DFT results

crystal & space group & case & functional & result \\
\hline
hexagonal MnMoIr$_6$ & P$\bar{6}$m2, hexagonal & 1 + 1 superlattice & LDA & magnetic moment 0.3 μB per atom \\
orthorhombic Co$_2$PtPdCuSi & Pmm2, orthorhombic & 1 + 1 superlattice & PBEsol & mean distance from Cu to its 8 nearest neighbours 2.414 Å \\